Q: What does PET-OMat-S (machine-learned potential) give for Pb2Sn2SeTe3 (space group R-3m)?
A: The mean atomic volume is 33 Å³/atom.

Q: What does SCAN give for Sc4BiSe3 (space group I4/mmm) (remark: doubtful: it includes the strain energy of another functional's geometry)?
A: The E_f is -1.5 eV per atom.

Task: estimate the HISS result for O substituting for Cl in K4HClBr2 (space group P2/m) (1 in 4).
Answer: theoretical energy separation between the highest filled and lowest empty states 3.356 eV and total magnetization of the cell 1 Bohr magnetons

Task: estimate the PBEsol+DMFT result for neutral Si_{Mn} in LaMnFeSi2 (space group I-4m2) (25-atom host supercell).
Answer: max. long-lived d moment (PM state) 2.706 Bohr magnetons and largest instantaneous d-electron local moment 3.084 Bohr magnetons

Task: estimate the DFT (PBEsol) result for the TeSe (001) surface (space group P212121) (16.8 Å slab).
Answer: ionization energy 4.6 eV

Task: estimate the DFT (PBEsol) result for In2GaAlAs4 (space group P3m1).
Answer: lattice parameter along the a axis 4.148 Å and unit cell dimension c 13.69 Å

Q: What does TM give for neutral V_{In} (site 2 of 2) in ScIn2N3 (space group P3m1) (24 atoms per supercell, pure elements as reference) (remark: doubtful: it includes the strain energy of another functional's geometry)?
A: The formation energy is 6.1 eV.

Q: What does DFT (PBEsol) give for a vanadium dopant on a Ti site in ScHf2Zr4Ti (space group P4/mmm) (site fraction 1/4)?
A: The DOS within ~0.4 eV of E_F is 1.456 states/eV per atom, the DOS spin polarization near E_F is 1.20 % and the max. atomic spin moment m_s is 1.059 Bohr magnetons.

Q: What does PBEsol+DMFT give for KNiRhCl6 (space group P312)?
A: The max. long-lived d moment (PM state) is 1.861 Bohr magnetons and the largest instantaneous d-electron local moment is 1.900 Bohr magnetons.

Q: What does N12 give for the Nb3CN2 (10-10) surface (space group P-62m) (4.4 Å slab)?
A: The DOS within ~0.2 eV of E_F is 0.808 states/eV per atom.

Q: What does DFT-LDA give for the Mg2HfO4 (100) surface (space group C2/m) (21.1 Å slab)?
A: The ionization energy is 6.4 eV.

Q: What does r2SCAN meta-GGA give for the CdZn2SeTe2 (100) surface (space group I-4m2) (6.4 Å slab)?
A: The electron affinity χ is 3.7 eV.